Calculated properties

* 2H-MoS₂, point defect K_Mo: r2SCAN+rVV10 with HSE06 band edges (remark: a charge may not be stable; a lower state may be missing; a further charge may be stable) lowest thermodynamically stable charge state -3 e
* OH-terminated α-cristobalite SiO₂(101), 4.9 single SiOH/nm², reaction O-Hf(OMe)3* + H → O-Hf(OMe)2* + MeOH (ligand's removal by a hydrogen atom; following O-H* + Hf(OMe)4 → O-Hf(OMe)3* + MeOH; the grafted Hf is bonded to one O and one OH of the surface), surface cell area 1.63 nm²: HSE06-D3(BJ)//r2SCAN+rVV10 (remark: not checked against measurements) E_a from the adsorbed state 0.38 eV, TS energy vs. separated reactants 0.41 eV, reverse barrier from the adsorbed products 0.35 eV, max(E_j − E_i) over all states i and later states j of the reaction path, including the desorbed state 0.74 eV
* bare W(110), reaction [C3H7O]* + Hf(NMe2)4 → NMe2* + [C3H7O]Hf(NMe2)3 (Hf(NMe2)4 = tetrakis(dimethylamido)hafnium) at a full inhibitor layer of isopropanol (bound by iPrOH → C3H7O* + ½ H2; 4.0 per nm²), less one molecule per cell,, 1.48 nm² cell: optB88-vdW//r2SCAN+rVV10 (remark: not checked against measurements) E(adsorbed products) − E(separated reactants) -0.80 eV, ΔE_rxn (separated reactants → separated products) -0.11 eV
* solid In(C5H7O3)3 (C5H7O3 has SMILES COC(=O)C=C(C)[O-]), molecular solid in P1̄, primitive cell of 2 formula units, assumed to pack like the corresponding aluminum compound: rev-vdW-DF2 ρ 1.650 g/cc
* gas-phase dissociation RuMe(CO)⁻ → Ru(CO)⁻ + CH3: ωB97M-V//ωB97X-D3(BJ) (remark: not checked against measurements; a ground state's spin is unsure) dissociation energy at 0 K 2.49 eV
* non-crystalline In-Zn oxide of metal composition In:Zn = 1:1, O atom (neighbours Zn at 1.93 Å (which has 4 O), Zn at 1.94 Å (4 O), Zn at 1.97 Å (4 O), Zn at 1.98 Å (5 O); 2.41 Å from the defect) at interstitial H (charge 0; as H on metal; nearest metals Zn at 1.8 Å, Zn at 1.8 Å, In at 3.6 Å, In at 3.6 Å and Zn at 3.6 Å): LAK on r2SCAN geometries (remark: a learned potential made the glass; this form is never the stable one in HSE06) s contribution to the local spin moment in the PAW sphere 0.006 electrons, spin-up minus spin-down p occupancy of the atom's PAW sphere 0.137 electrons
* gas-phase reaction GeCl3(OAc) → GeCl3 + OAc: ωB97M-V//PBE0-D3(BJ) (remark: not checked against measurements) bond dissociation energy at 298 K (as an enthalpy) 369.7 kJ/mol, reaction free energy at 298 K and 1 bar 313 kJ/mol, reaction free energy at 500 K and 1 bar 272 kJ/mol, reaction free energy at 700 K and 1 bar 233 kJ/mol
* Zr-Sn compound ZrSn₂ (#70), crystal structure from r²SCAN, cell edges a, b, c in order of increasing length: LAK ρλ along the a axis at constant λ 16.3 ×10⁻¹⁶ Ω m², ρλ along the b axis at constant λ 18.8 ×10⁻¹⁶ Ω m², ρ₀λ product along c (constant mean free path approximation) 19.8 ×10⁻¹⁶ Ω m², ρλ product (constant mean free path, from the direction-averaged conductivity) 18.2 ×10⁻¹⁶ Ω m²